Relaxed structures from a DFT study of the etch step (*O)3Si(OH) + H2O(g) → (*O)2Si(OH)2 + *OH (H2O breaking the Si-O back bond, with a neighbouring group of the surface as the proton's relay) on amorphous SiO2 with 4.1 OH per nm²

They can include metastable forms, forms that only their symmetry keeps from distorting, and reference structures, such as a clean host or a free molecule. Many lattices were held, and may come from another functional. Learned potentials proposed many of the starting structures, and made any amorphous part.

A slab (14 H, 61 O and 29 Si atoms), relaxed in r2SCAN+rVV10 with the first 34 atoms held:
104
Lattice="12.0481 0 0 -0.1842 12.0409 0 0 0 25" pbc="T T F"
H 6.495 8.504 6
H 1.397 2.37 6.221
H 5.891 4.253 6.189
H 11.44 11.547 6.235
O 0.269 11.591 6.618
O 0.771 2.226 6.933
O 8.161 3.645 7.092
H 10.633 4.226 7.212
Si 6.606 3.958 7.436
Si 6.571 8.685 7.449
Si 0.771 0.764 7.654
O 7.192 10.182 7.744
H 2.94 4.14 7.884
Si 9.444 3.98 8.027
O 5.941 2.668 8.148
O 7.549 7.546 8.092
O 5.076 8.57 8.086
O 2.237 0.405 8.21
O 6.488 5.182 8.481
O 9.145 0.083 8.704
O 11.695 0.874 8.784
O 9.067 5.368 8.81
O 3.884 10.753 8.875
O 9.703 2.679 8.951
Si 7.654 6.183 8.968
Si 7.948 10.878 9.001
Si 3.326 0.06 9.347
Si 10.2 1.178 9.301
Si 4.285 9.267 9.312
O 8.806 9.659 9.647
O 2.968 8.441 9.835
O 6.863 11.426 10.101
O 5.329 9.28 10.562
O 2.308 11.819 10.685
Si 3.003 4.293 9.333
O 2.985 5.887 9.495
O 4.472 1.166 9.661
Si 5.364 2.52 9.672
O 4.378 3.752 9.987
O 1.797 3.57 10.144
O 7.3 6.457 10.519
Si 2.83 7.029 10.595
O 6.52 2.644 10.82
O 10.359 1.097 10.901
Si 9.192 9.457 11.222
O 1.39 6.81 11.317
O 10.692 9.943 11.506
O 11.727 3.291 11.568
O 4.122 7.043 11.607
Si 1.296 3.311 11.668
Si 7.116 11.497 11.706
O 9.049 3.192 11.756
O 8.983 7.945 11.754
Si 10.451 2.366 11.914
Si 4.942 8.433 11.915
O 7.965 0.876 12.02
Si 7.617 2.45 12.008
Si 7.62 7.089 11.964
Si 2.004 0.281 12.14
O 8.19 10.37 12.099
O 1.932 1.911 12.218
O 0.341 11.746 12.357
O 6.393 8.046 12.495
O 1.726 4.576 12.624
O 5.87 11.336 12.727
Si 1.19 6.114 12.782
O 3.945 9.291 12.838
Si 11.449 10.528 12.809
O 7.716 5.982 13.132
O 2.767 11.654 13.276
O 10.704 1.813 13.402
O 0.247 9.272 13.374
O 7.179 2.777 13.534
O 11.754 6.107 13.467
O 2.004 7.166 13.738
H 4.989 6.024 13.874
O 10.404 11.18 13.883
Si 3.369 10.308 13.961
Si 1.209 8.45 14.394
Si 5.945 11.332 14.381
Si 10.324 0.65 14.458
Si 7.098 6.297 14.634
O 5.486 6.199 14.677
O 8.747 0.839 14.763
H 8.037 10.7 14.788
O 6.218 0.79 14.934
Si 7.447 1.841 14.868
O 2.3 9.522 14.893
O 7.143 10.353 14.896
O 4.579 10.702 14.934
H 7.328 8.601 14.971
Si 11.558 6.36 15.088
O 7.716 7.72 15.137
H 9.449 7.238 15.378
O 10.013 6.451 15.524
O 0.247 7.769 15.506
O 7.682 5.223 15.707
O 11.245 0.76 15.779
O 0.187 5.077 15.811
H 8.626 5.402 15.882
H 7.472 3.688 16.09
O 7.55 2.709 16.195
H 11.239 1.585 16.271
H 0.53 5.193 16.7

A slab (14 H, 61 O and 29 Si atoms), relaxed in r2SCAN+rVV10 with the first 34 atoms held:
104
Lattice="12.0481 0 0 -0.1842 12.0409 0 0 0 25" pbc="T T F"
H 6.495 8.504 6
H 1.397 2.37 6.221
H 5.891 4.253 6.189
H 11.44 11.547 6.235
O 0.269 11.591 6.618
O 0.771 2.226 6.933
O 8.161 3.645 7.092
H 10.633 4.226 7.212
Si 6.606 3.958 7.436
Si 6.571 8.685 7.449
Si 0.771 0.764 7.654
O 7.192 10.182 7.744
H 2.94 4.14 7.884
Si 9.444 3.98 8.027
O 5.941 2.668 8.148
O 7.549 7.546 8.092
O 5.076 8.57 8.086
O 2.237 0.405 8.21
O 6.488 5.182 8.481
O 9.145 0.083 8.704
O 11.695 0.874 8.784
O 9.067 5.368 8.81
O 3.884 10.753 8.875
O 9.703 2.679 8.951
Si 7.654 6.183 8.968
Si 7.948 10.878 9.001
Si 3.326 0.06 9.347
Si 10.2 1.178 9.301
Si 4.285 9.267 9.312
O 8.806 9.659 9.647
O 2.968 8.441 9.835
O 6.863 11.426 10.101
O 5.329 9.28 10.562
O 2.308 11.819 10.685
Si 3.01 4.295 9.33
O 2.994 5.891 9.468
O 4.471 1.167 9.662
Si 5.364 2.52 9.67
O 4.381 3.752 9.987
O 1.804 3.584 10.156
O 7.31 6.447 10.525
Si 2.848 7.023 10.579
O 6.525 2.64 10.814
O 10.359 1.094 10.902
Si 9.194 9.459 11.221
O 1.403 6.788 11.294
O 10.692 9.952 11.512
O 11.731 3.283 11.571
O 4.136 7.034 11.579
Si 1.301 3.307 11.673
O 8.993 7.945 11.748
Si 7.116 11.494 11.705
O 9.05 3.189 11.758
Si 10.452 2.362 11.916
Si 4.95 8.413 11.913
O 7.962 0.875 12.026
Si 7.616 2.449 12.004
Si 7.627 7.092 11.964
Si 2.01 0.275 12.142
O 8.193 10.372 12.099
O 1.937 1.908 12.226
O 0.346 11.744 12.369
O 6.412 8.06 12.487
O 1.716 4.564 12.652
O 5.869 11.334 12.727
Si 1.2 6.118 12.762
O 3.952 9.275 12.837
Si 11.444 10.532 12.819
O 7.739 6.008 13.154
O 2.775 11.643 13.275
O 10.705 1.815 13.408
O 0.23 9.272 13.394
O 7.171 2.784 13.527
O 11.769 6.107 13.456
O 2.01 7.167 13.721
O 10.403 11.195 13.892
Si 3.374 10.291 13.955
Si 1.205 8.439 14.393
Si 5.942 11.332 14.379
Si 10.311 0.661 14.469
O 5.536 6.271 14.596
Si 7.153 6.342 14.653
O 8.735 0.859 14.772
H 8.039 10.738 14.802
O 6.204 0.793 14.93
Si 7.425 1.853 14.863
O 2.301 9.508 14.888
O 7.152 10.372 14.903
O 4.582 10.688 14.933
H 7.399 8.641 14.971
Si 11.571 6.321 15.089
O 7.788 7.762 15.15
H 5.064 6.205 15.429
H 9.51 7.246 15.43
H 0.813 4.524 15.495
O 10.034 6.429 15.543
O 0.265 7.729 15.504
O 7.695 5.258 15.743
O 11.213 0.78 15.803
O 0.095 5.03 15.881
H 8.643 5.419 15.93
H 7.477 3.708 16.076
O 7.504 2.728 16.187
H 11.04 1.507 16.407

A slab (14 H, 61 O and 29 Si atoms), relaxed in r2SCAN+rVV10 with the first 34 atoms held:
104
Lattice="12.0481 0 0 -0.1842 12.0409 0 0 0 27.5" pbc="T T F"
H 6.495 8.504 6
H 1.397 2.37 6.221
H 5.891 4.253 6.189
H 11.44 11.547 6.235
O 0.269 11.591 6.618
O 0.771 2.226 6.933
O 8.161 3.645 7.092
H 10.633 4.226 7.212
Si 6.606 3.958 7.436
Si 6.571 8.685 7.449
Si 0.771 0.764 7.654
O 7.192 10.182 7.743
H 2.94 4.14 7.884
Si 9.444 3.98 8.027
O 5.941 2.668 8.148
O 7.549 7.546 8.092
O 5.076 8.57 8.086
O 2.237 0.405 8.21
O 6.488 5.182 8.481
O 9.145 0.083 8.704
O 11.695 0.874 8.784
O 9.067 5.368 8.81
O 3.884 10.753 8.875
O 9.703 2.679 8.951
Si 7.654 6.183 8.968
Si 7.948 10.878 9
Si 3.326 0.06 9.347
Si 10.2 1.178 9.301
Si 4.285 9.267 9.312
O 8.806 9.659 9.647
O 2.968 8.441 9.835
O 6.863 11.426 10.101
O 5.329 9.28 10.562
O 2.308 11.819 10.685
Si 3.01 4.292 9.328
O 2.994 5.888 9.464
O 4.471 1.167 9.661
Si 5.364 2.52 9.669
O 4.383 3.754 9.987
O 1.807 3.572 10.145
O 7.34 6.418 10.544
Si 2.843 7.021 10.574
O 6.526 2.642 10.81
O 10.358 1.092 10.901
Si 9.193 9.485 11.218
O 1.399 6.796 11.283
O 10.682 10.006 11.486
O 11.741 3.267 11.562
O 4.128 7.028 11.578
O 9.055 3.195 11.744
Si 1.31 3.302 11.667
O 9.01 7.972 11.732
Si 7.107 11.502 11.707
Si 10.455 2.363 11.909
Si 4.96 8.398 11.908
O 7.975 0.875 12.005
Si 7.626 2.447 11.99
Si 7.667 7.09 11.973
Si 2.013 0.281 12.14
O 8.171 10.368 12.105
O 1.967 1.914 12.226
O 0.332 11.795 12.35
O 6.406 7.995 12.485
O 1.714 4.568 12.628
Si 1.168 6.105 12.738
O 5.857 11.375 12.734
Si 11.455 10.562 12.789
O 3.981 9.255 12.861
O 7.953 6.079 13.197
O 11.701 6.109 13.334
O 0.273 9.301 13.306
O 2.75 11.61 13.271
O 10.688 1.823 13.406
O 7.186 2.77 13.515
O 1.952 7.139 13.733
O 10.431 11.189 13.897
Si 3.358 10.267 13.961
Si 1.155 8.433 14.357
Si 5.919 11.364 14.387
Si 10.32 0.655 14.458
O 8.73 0.801 14.738
Si 8.152 6.472 14.775
Si 7.46 1.847 14.85
Si 11.304 6.423 14.906
H 7.356 8.698 14.941
O 2.279 9.47 14.883
O 7.143 10.412 14.898
O 4.558 10.712 14.936
H 8.001 10.86 14.888
O 6.208 0.819 14.964
O 9.735 6.679 15.009
O 7.318 7.771 15.253
O 0.095 7.758 15.39
O 7.575 5.298 15.734
O 11.206 0.803 15.8
O 11.679 5.16 15.855
H 7.668 3.724 16.015
O 7.651 2.745 16.149
H 0.507 5.147 16.246
H 11.15 1.635 16.278
H 6.814 5.604 16.295
H 5.966 7.314 16.532
O 5.594 6.547 17.007
H 5.707 6.742 17.942

A slab (14 H, 61 O and 29 Si atoms), relaxed in r2SCAN+rVV10 with the first 34 atoms held:
104
Lattice="12.0481 0 0 -0.1842 12.0409 0 0 0 27.5" pbc="T T F"
H 6.495 8.504 6
H 1.397 2.37 6.221
H 5.891 4.253 6.189
H 11.44 11.547 6.235
O 0.269 11.591 6.618
O 0.771 2.226 6.933
O 8.161 3.645 7.092
H 10.633 4.226 7.212
Si 6.606 3.958 7.436
Si 6.571 8.685 7.449
Si 0.771 0.764 7.654
O 7.192 10.182 7.743
H 2.94 4.14 7.884
Si 9.444 3.98 8.027
O 5.941 2.668 8.148
O 7.549 7.546 8.092
O 5.076 8.57 8.086
O 2.237 0.405 8.21
O 6.488 5.182 8.481
O 9.145 0.083 8.704
O 11.695 0.874 8.784
O 9.067 5.368 8.81
O 3.884 10.753 8.875
O 9.703 2.679 8.951
Si 7.654 6.183 8.968
Si 7.948 10.878 9
Si 3.326 0.06 9.347
Si 10.2 1.178 9.301
Si 4.285 9.267 9.312
O 8.806 9.659 9.647
O 2.968 8.441 9.835
O 6.863 11.426 10.101
O 5.329 9.28 10.562
O 2.308 11.819 10.685
Si 3.012 4.297 9.33
O 3.011 5.893 9.473
O 4.472 1.163 9.657
Si 5.36 2.515 9.664
O 4.381 3.747 9.99
O 1.8 3.594 10.147
O 7.301 6.47 10.513
Si 2.851 7.025 10.582
O 6.53 2.616 10.794
O 10.355 1.095 10.9
Si 9.185 9.483 11.22
O 1.41 6.802 11.297
O 10.662 10.025 11.498
O 11.728 3.294 11.551
O 4.132 7.039 11.592
O 9.039 3.174 11.738
Si 1.299 3.319 11.668
O 9.008 7.97 11.74
Si 7.092 11.501 11.709
Si 10.454 2.37 11.907
Si 4.973 8.404 11.924
O 7.971 0.863 12.047
Si 7.61 2.436 11.99
Si 7.668 7.081 11.953
Si 2.002 0.291 12.136
O 8.143 10.348 12.11
O 1.954 1.925 12.21
O 0.317 11.813 12.357
O 6.407 7.948 12.53
O 1.713 4.579 12.638
O 5.845 11.367 12.73
Si 1.185 6.122 12.76
Si 11.416 10.604 12.805
O 4.004 9.264 12.885
O 7.986 5.918 13.01
O 0.235 9.347 13.336
O 2.746 11.621 13.259
O 10.743 1.826 13.39
O 11.724 6.128 13.365
O 7.095 2.788 13.488
O 1.948 7.185 13.744
O 10.352 11.239 13.877
Si 3.368 10.295 13.968
H 7.917 10.292 14.33
Si 1.142 8.478 14.364
Si 5.941 11.341 14.39
Si 10.306 0.719 14.473
O 9.34 4.159 14.472
Si 8.618 5.608 14.461
O 8.76 1.007 14.837
Si 7.402 1.908 14.848
H 10.26 4.107 14.769
Si 11.293 6.49 14.918
O 9.689 6.761 14.892
O 2.272 9.508 14.884
O 7.129 10.362 14.881
O 6.225 0.805 14.953
O 4.547 10.759 14.952
H 6.636 6.103 15.399
O 0.073 7.817 15.402
O 7.388 5.52 15.539
O 11.268 0.959 15.75
O 11.641 5.198 15.821
H 7.175 3.805 15.989
O 7.381 2.864 16.154
H 11.045 4.882 16.535
H 11.073 0.523 16.581
H 9.088 3.513 16.953
O 9.8 3.987 17.42
H 9.412 4.255 18.258

A slab (14 H, 61 O and 29 Si atoms), relaxed in r2SCAN+rVV10 with the first 34 atoms held:
104
Lattice="12.0481 0 0 -0.1842 12.0409 0 0 0 27.5" pbc="T T F"
H 6.495 8.504 6
H 1.397 2.37 6.221
H 5.891 4.253 6.189
H 11.44 11.547 6.235
O 0.269 11.591 6.618
O 0.771 2.226 6.933
O 8.161 3.645 7.092
H 10.633 4.226 7.212
Si 6.606 3.958 7.436
Si 6.571 8.685 7.449
Si 0.771 0.764 7.654
O 7.192 10.182 7.743
H 2.94 4.14 7.884
Si 9.444 3.98 8.027
O 5.941 2.668 8.148
O 7.549 7.546 8.092
O 5.076 8.57 8.086
O 2.237 0.405 8.21
O 6.488 5.182 8.481
O 9.145 0.083 8.704
O 11.695 0.874 8.784
O 9.067 5.368 8.81
O 3.884 10.753 8.875
O 9.703 2.679 8.951
Si 7.654 6.183 8.968
Si 7.948 10.878 9
Si 3.326 0.06 9.347
Si 10.2 1.178 9.301
Si 4.285 9.267 9.312
O 8.806 9.659 9.647
O 2.968 8.441 9.835
O 6.863 11.426 10.101
O 5.329 9.28 10.562
O 2.308 11.819 10.685
Si 2.995 4.31 9.338
O 2.96 5.902 9.5
O 4.467 1.17 9.66
Si 5.352 2.526 9.664
O 4.375 3.763 9.981
O 1.796 3.603 10.171
O 7.28 6.485 10.499
Si 2.806 7.038 10.613
O 6.518 2.636 10.804
O 10.345 1.078 10.9
Si 9.211 9.492 11.216
O 1.368 6.822 11.344
O 11.706 3.291 11.54
O 10.7 9.996 11.509
O 4.114 7.045 11.596
O 9.043 3.17 11.735
Si 1.274 3.342 11.687
O 9.004 7.979 11.736
Si 7.106 11.503 11.704
Si 10.451 2.352 11.908
Si 7.666 7.092 11.925
Si 4.97 8.4 11.919
Si 7.605 2.453 11.993
Si 2.025 0.305 12.142
O 7.947 0.879 12.058
O 8.187 10.377 12.101
O 1.931 1.938 12.219
O 0.366 11.77 12.401
O 6.403 7.924 12.535
O 1.624 4.606 12.672
O 5.869 11.331 12.724
Si 1.136 6.169 12.84
Si 11.446 10.567 12.83
O 8.029 5.876 12.922
O 4.023 9.288 12.868
O 2.828 11.681 13.247
O 10.759 1.792 13.381
O 0.226 9.307 13.403
O 7.139 2.843 13.502
O 11.743 6.287 13.587
O 2.044 7.214 13.727
Si 3.427 10.34 13.95
O 10.365 11.218 13.877
Si 8.636 5.512 14.348
Si 1.243 8.489 14.375
H 8.033 10.419 14.399
Si 5.995 11.337 14.38
Si 10.312 0.69 14.473
O 9.487 4.168 14.452
H 10.425 4.21 14.742
O 8.775 1.028 14.823
O 9.666 6.782 14.847
O 6.245 0.814 14.899
Si 7.413 1.926 14.853
O 2.327 9.576 14.86
O 7.197 10.376 14.877
O 4.614 10.744 14.95
H 6.603 5.884 15.226
Si 11.45 6.5 15.302
O 7.456 5.514 15.474
O 0.347 7.835 15.549
O 11.863 4.903 15.572
O 11.239 0.762 15.798
H 9.406 7.073 15.757
H 7.344 3.783 16.098
O 7.336 2.819 16.182
H 11.005 1.404 16.471
H 11.781 4.707 16.513
O 10.75 6.671 16.892
H 11.186 7.356 17.406

A slab (14 H, 61 O and 29 Si atoms), relaxed in r2SCAN+rVV10 with the first 34 atoms held:
104
Lattice="12.0481 0 0 -0.1842 12.0409 0 0 0 27.5" pbc="T T F"
H 6.495 8.504 6
H 1.397 2.37 6.221
H 5.891 4.253 6.189
H 11.44 11.547 6.235
O 0.269 11.591 6.618
O 0.771 2.226 6.933
O 8.161 3.645 7.092
H 10.633 4.226 7.212
Si 6.606 3.958 7.436
Si 6.571 8.685 7.449
Si 0.771 0.764 7.654
O 7.192 10.182 7.743
H 2.94 4.14 7.884
Si 9.444 3.98 8.027
O 5.941 2.668 8.148
O 7.549 7.546 8.092
O 5.076 8.57 8.086
O 2.237 0.405 8.21
O 6.488 5.182 8.481
O 9.145 0.083 8.704
O 11.695 0.874 8.784
O 9.067 5.368 8.81
O 3.884 10.753 8.875
O 9.703 2.679 8.951
Si 7.654 6.183 8.968
Si 7.948 10.878 9
Si 3.326 0.06 9.347
Si 10.2 1.178 9.301
Si 4.285 9.267 9.312
O 8.806 9.659 9.647
O 2.968 8.441 9.835
O 6.863 11.426 10.101
O 5.329 9.28 10.562
O 2.308 11.819 10.685
Si 3.005 4.288 9.334
O 2.955 5.881 9.505
O 4.473 1.167 9.663
Si 5.368 2.519 9.67
O 4.386 3.755 9.989
O 1.803 3.536 10.128
O 7.245 6.498 10.486
Si 2.814 7.031 10.601
O 6.551 2.629 10.796
O 10.368 1.102 10.904
Si 9.201 9.458 11.22
O 1.376 6.797 11.344
O 10.689 9.953 11.548
O 11.742 3.31 11.585
O 4.112 7.045 11.594
Si 1.321 3.31 11.664
O 8.976 7.942 11.722
Si 7.116 11.494 11.706
O 9.067 3.181 11.841
Si 10.487 2.353 11.931
Si 7.607 7.095 11.926
Si 4.948 8.416 11.919
O 7.976 0.867 12.048
Si 7.609 2.438 12.018
O 8.177 10.349 12.1
Si 2.022 0.27 12.151
O 1.918 1.899 12.22
O 0.384 11.69 12.429
O 6.387 7.995 12.534
O 1.809 4.574 12.589
O 5.879 11.321 12.727
Si 1.27 6.104 12.828
O 3.975 9.295 12.846
O 7.822 5.866 12.935
Si 11.406 10.542 12.881
O 2.847 11.693 13.257
O 10.763 1.824 13.421
O 7.088 2.799 13.507
O 0.111 9.265 13.538
O 11.943 5.956 13.724
O 2.04 7.265 13.699
H 9.495 4.169 13.901
O 10.324 11.257 13.873
Si 3.42 10.34 13.953
H 7.847 10.018 14.24
Si 1.222 8.494 14.437
Si 6.009 11.305 14.384
Si 10.286 0.709 14.507
Si 8.147 5.806 14.512
O 9.15 4.527 14.73
O 6.239 0.768 14.934
O 8.775 1.129 14.874
Si 7.356 1.929 14.89
O 8.757 7.245 14.935
O 2.302 9.604 14.863
O 7.249 10.411 14.885
O 4.624 10.7 14.945
O 6.843 5.448 15.428
Si 0.086 6.163 15.366
H 9.431 7.231 15.63
O 1.293 5.14 15.737
O 0.454 7.734 15.65
O 11.232 0.746 15.818
H 6.326 6.186 15.761
H 10.283 5.122 15.916
H 6.987 3.777 16.07
O 7.215 2.842 16.196
O 10.808 5.879 16.244
H 11.069 1.432 16.468
H 1.55 5.037 16.655

A slab (14 H, 61 O and 29 Si atoms), relaxed in r2SCAN+rVV10 with the first 34 atoms held:
104
Lattice="12.0481 0 0 -0.1842 12.0409 0 0 0 27.5" pbc="T T F"
H 6.495 8.504 6
H 1.397 2.37 6.221
H 5.891 4.253 6.189
H 11.44 11.547 6.235
O 0.269 11.591 6.618
O 0.771 2.226 6.933
O 8.161 3.645 7.092
H 10.633 4.226 7.212
Si 6.606 3.958 7.436
Si 6.571 8.685 7.449
Si 0.771 0.764 7.654
O 7.192 10.182 7.743
H 2.94 4.14 7.884
Si 9.444 3.98 8.027
O 5.941 2.668 8.148
O 7.549 7.546 8.092
O 5.076 8.57 8.086
O 2.237 0.405 8.21
O 6.488 5.182 8.481
O 9.145 0.083 8.704
O 11.695 0.874 8.784
O 9.067 5.368 8.81
O 3.884 10.753 8.875
O 9.703 2.679 8.951
Si 7.654 6.183 8.968
Si 7.948 10.878 9
Si 3.326 0.06 9.347
Si 10.2 1.178 9.301
Si 4.285 9.267 9.312
O 8.806 9.659 9.647
O 2.968 8.441 9.835
O 6.863 11.426 10.101
O 5.329 9.28 10.562
O 2.308 11.819 10.685
Si 3.004 4.297 9.332
O 2.996 5.893 9.475
O 4.47 1.164 9.657
Si 5.358 2.517 9.662
O 4.375 3.748 9.988
O 1.794 3.599 10.157
O 7.314 6.463 10.519
Si 2.85 7.027 10.584
O 6.531 2.623 10.786
O 10.35 1.096 10.901
Si 9.193 9.484 11.217
O 1.412 6.809 11.31
O 10.675 10.024 11.48
O 11.726 3.284 11.57
O 4.135 7.035 11.588
Si 1.294 3.319 11.677
O 9.016 7.972 11.743
Si 7.097 11.496 11.707
O 9.038 3.171 11.751
Si 10.45 2.358 11.927
Si 4.979 8.399 11.921
O 7.957 0.865 12.048
Si 7.604 2.439 11.986
Si 7.679 7.078 11.96
Si 2.011 0.296 12.137
O 8.159 10.355 12.108
O 1.965 1.93 12.218
O 0.327 11.82 12.358
O 6.413 7.945 12.526
O 1.705 4.581 12.652
O 5.852 11.341 12.728
Si 1.185 6.126 12.77
Si 11.429 10.602 12.787
O 4.003 9.258 12.877
O 8.007 5.928 13.031
O 0.271 9.344 13.287
O 2.767 11.629 13.255
O 10.738 1.785 13.396
O 11.728 6.137 13.392
O 7.069 2.79 13.477
O 1.955 7.178 13.764
O 10.364 11.21 13.869
Si 3.383 10.299 13.959
Si 1.16 8.501 14.345
O 9.399 4.201 14.438
H 7.967 10.329 14.387
Si 5.956 11.321 14.386
Si 10.304 0.676 14.487
Si 8.641 5.616 14.478
O 8.751 1.02 14.818
Si 7.383 1.898 14.823
O 6.215 0.79 14.936
Si 11.297 6.548 14.928
O 9.699 6.786 14.916
O 2.286 9.52 14.878
O 7.143 10.349 14.888
O 4.565 10.736 14.95
H 9.813 3.852 15.256
O 0.083 7.876 15.394
O 7.453 5.524 15.607
H 6.873 6.28 15.734
O 11.201 0.75 15.82
H 7.173 3.794 15.999
O 11.618 5.365 16.008
O 7.35 2.844 16.141
H 0.47 5.332 16.342
H 10.99 1.509 16.389
H 9.049 2.939 16.944
O 10.016 3.057 16.855
H 10.269 3.83 17.37

A slab (14 H, 61 O and 29 Si atoms), relaxed in r2SCAN+rVV10 with the first 34 atoms held:
104
Lattice="12.0481 0 0 -0.1842 12.0409 0 0 0 27.5" pbc="T T F"
H 6.495 8.504 6
H 1.397 2.37 6.221
H 5.891 4.253 6.189
H 11.44 11.547 6.235
O 0.269 11.591 6.618
O 0.771 2.226 6.933
O 8.161 3.645 7.092
H 10.633 4.226 7.212
Si 6.606 3.958 7.436
Si 6.571 8.685 7.449
Si 0.771 0.764 7.654
O 7.192 10.182 7.743
H 2.94 4.14 7.884
Si 9.444 3.98 8.027
O 5.941 2.668 8.148
O 7.549 7.546 8.092
O 5.076 8.57 8.086
O 2.237 0.405 8.21
O 6.488 5.182 8.481
O 9.145 0.083 8.704
O 11.695 0.874 8.784
O 9.067 5.368 8.81
O 3.884 10.753 8.875
O 9.703 2.679 8.951
Si 7.654 6.183 8.968
Si 7.948 10.878 9
Si 3.326 0.06 9.347
Si 10.2 1.178 9.301
Si 4.285 9.267 9.312
O 8.806 9.659 9.647
O 2.968 8.441 9.835
O 6.863 11.426 10.101
O 5.329 9.28 10.562
O 2.308 11.819 10.685
Si 3.005 4.297 9.332
O 2.997 5.893 9.475
O 4.47 1.164 9.657
Si 5.358 2.517 9.663
O 4.377 3.748 9.989
O 1.795 3.599 10.158
O 7.312 6.464 10.518
Si 2.851 7.027 10.585
O 6.531 2.622 10.787
O 10.351 1.096 10.9
Si 9.194 9.484 11.217
O 1.414 6.808 11.313
O 10.676 10.022 11.479
O 11.728 3.283 11.57
O 4.137 7.035 11.587
Si 1.296 3.318 11.678
O 9.016 7.972 11.742
Si 7.097 11.496 11.707
O 9.039 3.17 11.75
Si 10.451 2.358 11.927
Si 4.98 8.4 11.922
O 7.959 0.864 12.047
Si 7.606 2.438 11.986
Si 7.678 7.079 11.958
Si 2.012 0.295 12.137
O 8.159 10.354 12.107
O 1.966 1.929 12.219
O 0.328 11.819 12.359
O 6.414 7.946 12.527
O 1.707 4.579 12.653
O 5.853 11.343 12.729
Si 1.188 6.124 12.772
Si 11.43 10.6 12.786
O 4.004 9.257 12.878
O 8.004 5.926 13.026
O 0.273 9.342 13.285
O 2.768 11.628 13.255
O 10.739 1.784 13.395
O 11.731 6.135 13.394
O 7.072 2.788 13.479
O 1.956 7.177 13.767
O 10.363 11.207 13.867
Si 3.384 10.299 13.96
Si 1.161 8.5 14.345
O 9.41 4.206 14.426
H 7.964 10.322 14.379
Si 5.957 11.321 14.387
Si 10.305 0.673 14.486
Si 8.643 5.616 14.472
O 8.754 1.017 14.819
Si 7.386 1.896 14.825
O 6.217 0.79 14.94
Si 11.294 6.551 14.927
O 9.698 6.79 14.907
O 2.288 9.518 14.879
O 7.145 10.348 14.886
O 4.567 10.735 14.951
H 9.813 3.841 15.243
O 0.082 7.878 15.394
O 7.456 5.519 15.601
H 6.864 6.266 15.72
O 11.208 0.745 15.816
H 7.177 3.794 15.997
O 11.619 5.373 16.015
O 7.359 2.846 16.141
H 11.009 1.512 16.377
H 0.453 5.392 16.395
O 10.037 3.069 16.83
H 9.073 2.96 16.944
H 10.309 3.863 17.303

A slab (14 H, 61 O and 29 Si atoms), relaxed in r2SCAN+rVV10 with the first 34 atoms held:
104
Lattice="12.0481 0 0 -0.1842 12.0409 0 0 0 27.5" pbc="T T F"
H 6.495 8.504 6
H 1.397 2.37 6.221
H 5.891 4.253 6.189
H 11.44 11.547 6.235
O 0.269 11.591 6.618
O 0.771 2.226 6.933
O 8.161 3.645 7.092
H 10.633 4.226 7.212
Si 6.606 3.958 7.436
Si 6.571 8.685 7.449
Si 0.771 0.764 7.654
O 7.192 10.182 7.743
H 2.94 4.14 7.884
Si 9.444 3.98 8.027
O 5.941 2.668 8.148
O 7.549 7.546 8.092
O 5.076 8.57 8.086
O 2.237 0.405 8.21
O 6.488 5.182 8.481
O 9.145 0.083 8.704
O 11.695 0.874 8.784
O 9.067 5.368 8.81
O 3.884 10.753 8.875
O 9.703 2.679 8.951
Si 7.654 6.183 8.968
Si 7.948 10.878 9
Si 3.326 0.06 9.347
Si 10.2 1.178 9.301
Si 4.285 9.267 9.312
O 8.806 9.659 9.647
O 2.968 8.441 9.835
O 6.863 11.426 10.101
O 5.329 9.28 10.562
O 2.308 11.819 10.685
Si 3.011 4.3 9.332
O 2.994 5.895 9.471
O 4.471 1.166 9.662
Si 5.363 2.52 9.668
O 4.386 3.755 9.987
O 1.809 3.585 10.155
O 7.333 6.409 10.544
Si 2.839 7.024 10.587
O 6.534 2.631 10.803
O 10.356 1.093 10.902
Si 9.202 9.473 11.213
O 1.403 6.796 11.308
O 10.695 9.991 11.471
O 11.74 3.277 11.559
O 4.132 7.032 11.582
Si 1.309 3.32 11.678
O 9.003 7.963 11.72
Si 7.115 11.496 11.701
O 9.059 3.186 11.764
Si 10.465 2.362 11.912
Si 4.96 8.403 11.911
O 7.976 0.869 12.027
Si 7.625 2.443 11.989
Si 7.658 7.084 11.971
Si 2.019 0.292 12.14
O 8.192 10.372 12.105
O 1.963 1.923 12.222
O 0.336 11.8 12.364
O 6.411 8.004 12.482
O 1.705 4.578 12.649
O 5.871 11.347 12.723
Si 1.178 6.123 12.781
Si 11.465 10.552 12.773
O 3.979 9.271 12.852
O 7.937 6.073 13.202
O 0.303 9.314 13.293
O 2.773 11.637 13.268
O 10.727 1.81 13.403
O 11.723 6.149 13.395
O 7.162 2.77 13.509
O 1.989 7.171 13.74
O 10.401 11.171 13.867
Si 3.379 10.29 13.957
Si 10.329 0.646 14.439
Si 1.193 8.461 14.363
Si 5.956 11.309 14.374
H 8.03 10.468 14.455
Si 8.235 6.566 14.737
O 8.775 0.899 14.794
Si 7.435 1.843 14.836
O 9.734 7.181 14.785
O 7.161 10.318 14.85
O 6.244 0.763 14.948
Si 11.238 6.595 14.919
O 2.291 9.522 14.886
O 4.584 10.702 14.937
H 7.115 8.533 15.111
O 7.155 7.586 15.331
O 0.141 7.841 15.416
O 8.197 5.23 15.685
O 11.251 0.842 15.769
H 7.514 3.75 15.929
O 11.406 5.436 15.992
O 7.479 2.787 16.135
H 11.577 0.057 16.217
H 10.895 4.606 16.154
H 8.649 5.355 16.528
H 10.74 2.454 16.686
H 9.282 2.955 16.692
O 10.202 3.249 16.815
